Computed values

monoclinic CaClInO2 in C2/m, #12
functional: HISS
computed smallest direct gap: 5.449 eV